We ran PBEsol on rescaled r²SCAN geometries on the Ge_Cu + O_i defect complex in Cu [Fm$\bar{3}$m] (108-site supercell, 4.02 Å apart, sharing 1 host neighbour, O beside 6 Cu) (remark: not checked against measurements) and found that its binding energy (positive if they attract) is -0.002 eV.
When the B-H interstitial pair in Ru [P6$_3$/mmc] (96-site supercell, 4.26 Å apart, sharing no host neighbours, B beside 6 Ru, H beside 6 Ru) is calculated with RPBE on rescaled r²SCAN geometries (remark: not checked against measurements), the binding energy (positive if they attract) is 0.021 eV.
When the Pt_Ni–O_Ni pair (with O off-center) in NiSi [Pnma] (MnP type structure, 96-site supercell, 3.40 Å apart, on lattice sites 4.18 Å apart, sharing 1 host neighbour, O beside 3 Si) is calculated with r²SCAN (remark: not checked against measurements; may include binding to the vacancy beside O; the interaction reaches far, so further shells and periodic images may matter), the binding energy (positive if they attract) is 0.125 eV.
We ran HSE06+rVV10 on r²SCAN+rVV10 geometries on single V atom on suspended 1H-MoS$_2$ monolayer with three S-column vacancies surrounding a single ring (remark: the same calculation in r2SCAN+rVV10 missed its lab check) and found that its binding energy (at its deepest site, against the free atom, positive if bound) is 4.34 eV, its energy relative to the free atom (at the transition state for passing through) is -2.88 eV, its energy relative to an adatom on the pristine sheet (at its deepest site) is -2.33 eV and its energy relative to an adatom on the pristine sheet (at the transition state for passing through) is -0.87 eV.
We ran r²SCAN+rVV10 on one S atom on free-standing graphene with a 21.8° tilt boundary of pentagons and heptagons (remark: barely checked against measurements; a lower site may be missing) and found that its binding energy (at its deepest site, against the free atom, positive if bound) is 1.02 eV and its energy relative to an adatom on the pristine sheet (at its deepest site) is -0.45 eV.
When Sr/GaSe monolayer with one upper-face Se monovacancy (one Sr atom, no substrate) is calculated with rev-vdW-DF2 on r²SCAN+rVV10 geometries (remark: the same calculation in r2SCAN+rVV10 missed its lab check), the binding energy (at its deepest site, against the free atom, positive if bound) is 2.55 eV, the energy relative to the free atom (at the transition state for passing through) is -1.45 eV, the energy relative to an adatom on the pristine sheet (at its deepest site) is -1.12 eV and the energy relative to an adatom on the pristine sheet (at the transition state for passing through) is -0.01 eV.
We ran rev-vdW-DF2 on r²SCAN+rVV10 geometries on one Ta atom adsorbed on 2% biaxially tensile-strained free-standing pristine monolayer 1H-MoS$_2$ (remark: the same calculation in r2SCAN+rVV10 missed its lab check; a lower state that displaces an atom of the sheet isn't counted) and found that its binding energy (at its deepest site, against the free atom, positive if bound) is 4.59 eV.
When one Se atom on a suspended h-BN monolayer with a N-centred tetravacancy (the N and its three nearest neighbours removed) is calculated with RPBE-D3(0) on r²SCAN+rVV10 geometries (remark: barely checked against measurements), the binding energy (at its deepest site, against the free atom, positive if bound) is 4.42 eV.
When the Mn-H pair (Mn on Cu's site and interstitial H) in CuAl2 [I4/mcm] (θ phase structure, 96-site supercell) is calculated with RPBE on rescaled r²SCAN geometries (remark: not checked against measurements; the functionals find different magnetic states; may not be converged with the k-mesh), the binding energy (of the most stable configuration found, positive if they attract) is 0.100 eV.
We ran r²SCAN on a pair of N atoms occupying interstitial sites in Mo [Im$\bar{3}$m] (108-site supercell, 2.83 Å apart, sharing 2 host neighbours, each N beside 6 Mo) (remark: not checked against measurements; the interaction reaches far, so further shells and periodic images may matter) and found that its binding energy (positive if they attract) is 0.341 eV.
We ran RPBE on r²SCAN+rVV10 geometries on Na adatom on free-standing 1H-MoSe$_2$ monolayer with a MoSe_6 vacancy, one Mo removed with all six nearest Se (remark: the same calculation in r2SCAN+rVV10 missed its lab check; the empty opening is metastable) and found that its binding energy (at its deepest site, against the free atom, positive if bound) is 2.80 eV, its energy relative to the free atom (at the transition state for passing through) is -2.42 eV, its energy relative to an adatom on the pristine sheet (at its deepest site) is -2.26 eV and its energy relative to an adatom on the pristine sheet (at the transition state for passing through) is -1.88 eV.
We ran PBEsol on rescaled r²SCAN geometries on the Ti–O complex, with Ti substituting for Al and O sitting off-center in the Ni vacancy, in AlNi [Pm$\bar{3}$m] (CsCl type structure, 108-site supercell) (remark: not checked against measurements; may include binding to the vacancy beside O) and found that its binding energy (of the most stable configuration found, positive if they attract) is 0.525 eV.
When single Cd atom on Se-deficient freestanding monolayer 1T-HfSe$_2$, with a closest pair of Se atoms removed from the top and bottom surfaces is calculated with HSE06+rVV10 on r²SCAN+rVV10 geometries (remark: the same calculation in r2SCAN+rVV10 missed its lab check; the empty opening is metastable), the binding energy (at its deepest site, against the free atom, positive if bound) is 1.26 eV, the energy relative to the free atom (at the transition state for passing through) is 0.03 eV, the energy relative to an adatom on the pristine sheet (at its deepest site) is -1.00 eV and the energy relative to an adatom on the pristine sheet (at the transition state for passing through) is 0.29 eV.
When single V atom on S-deficient freestanding monolayer 1T-PtS$_2$, with a closest pair of S atoms removed from the top and bottom surfaces is calculated with rev-vdW-DF2 on r²SCAN+rVV10 geometries (remark: the same calculation in r2SCAN+rVV10 missed its lab check; the empty opening is metastable; a lower state that displaces an atom of the sheet isn't counted), the binding energy (at its deepest site, against the free atom, positive if bound) is 4.98 eV.
When single Ga adatom on a free-standing pristine 1T-PtSe$_2$ monolayer is calculated with rev-vdW-DF2 on r²SCAN+rVV10 geometries (remark: the same calculation in r2SCAN+rVV10 missed its lab check; may not be converged; at its deepest site the atom has taken the place of one Pt, which it pushed off), the binding energy (at its deepest site, against the free atom, positive if bound) is 2.38 eV.
We ran r²SCAN+rVV10 on single Zr atom on freestanding monolayer 1H-WS$_2$ with an O_S substitutional defect in the upper face (remark: this method missed its lab check; a lower state that displaces an atom of the sheet isn't counted) and found that its binding energy (at its deepest site, against the free atom, positive if bound) is 3.34 eV, its energy relative to bulk Zr (at its deepest site) is 2.62 eV and its energy relative to an adatom on the pristine sheet (at its deepest site) is -1.12 eV.
When one F atom on free-standing graphene with a trivacancy is calculated with RPBE-D3(0) on r²SCAN+rVV10 geometries (remark: barely checked against measurements), the binding energy (at its deepest site, against the free atom, positive if bound) is 4.82 eV, the energy relative to ½ F2 (at its deepest site) is -3.85 eV and the energy relative to an adatom on the pristine sheet (at its deepest site) is -3.29 eV.
We ran RPBE on rescaled r²SCAN geometries on the Mn_Al + N_i defect complex in Al [Fm$\bar{3}$m] (108-site supercell, 3.43 Å apart, sharing 2 host neighbours, N beside 4 Al) (remark: not checked against measurements; may not be converged with the k-mesh) and found that its binding energy (positive if they attract) is -0.079 eV.
When one cadmium atom on an unsupported 1H-WSe$_2$ monolayer with two neighbouring selenium vacancies on the upper side is calculated with RPBE on r²SCAN+rVV10 geometries (remark: the same calculation in r2SCAN+rVV10 missed its lab check), the binding energy (at its deepest site, against the free atom, positive if bound) is -0.72 eV, the energy relative to the free atom (at the transition state for passing through) is 4.75 eV, the energy relative to an adatom on the pristine sheet (at its deepest site) is 0.58 eV and the energy relative to an adatom on the pristine sheet (at the transition state for passing through) is 4.60 eV.
We ran rev-vdW-DF2 on r²SCAN+rVV10 geometries on one P atom on free-standing pristine monolayer 1H-MoS2 (remark: barely checked against measurements; a lower state that displaces an atom of the sheet isn't counted) and found that its binding energy (at its deepest site, against the free atom, positive if bound) is 0.95 eV.
We ran PBEsol on rescaled r²SCAN geometries on a pair of Ti atoms, each substituting for Al, in AlRu [Pm$\bar{3}$m] (CsCl type structure, 108-site supercell) (remark: not checked against measurements) and found that its binding energy (of the most stable configuration found, positive if they attract) is -0.031 eV.
When the Mn_Co–F_Co pair (with F off-center) in Co [Fm$\bar{3}$m] (108-site supercell, 2.94 Å apart, on lattice sites 2.48 Å apart, sharing no host neighbours, F beside 4 Co) is calculated with r²SCAN (remark: this method missed its lab check on indium's pairs in Cu and Ag; r2SCAN overstates cobalt's moment; may include binding to the vacancy beside F), the binding energy (positive if they attract) is 0.087 eV.
We ran PBEsol on rescaled r²SCAN geometries on a pair of O atoms occupying interstitial sites in W [Im$\bar{3}$m] (108-site supercell, 2.11 Å apart, sharing 2 host neighbours, each O beside 4 W) (remark: not checked against measurements; the interaction reaches far, so further shells and periodic images may matter) and found that its binding energy (positive if they attract) is 0.666 eV.
We ran r²SCAN+rVV10 on one In atom on unsupported 1H-MoS$_2$ monolayer at 2% biaxial tensile strain with a closest pair of S vacancies split between the two faces (remark: this method missed its lab check) and found that its binding energy (at its deepest site, against the free atom, positive if bound) is 2.69 eV, its energy relative to the free atom (at the transition state for passing through) is 0.12 eV, its energy relative to bulk In (at its deepest site) is -0.05 eV, its energy relative to bulk In (at the transition state for passing through) is 2.77 eV, its energy relative to an adatom on the pristine sheet (at its deepest site) is -0.97 eV and its energy relative to an adatom on the pristine sheet (at the transition state for passing through) is 1.84 eV.